MgZnSe2 in No. 156 / PET-OMAD-S+D3(BJ) (machine-learned potential) / lowest optical phonon at the zone centre (negative if imaginary): 42.38 cm⁻¹
Sn3PtS7Se in No. 160 / DFT-PBEsol / bulk modulus: 42 GPa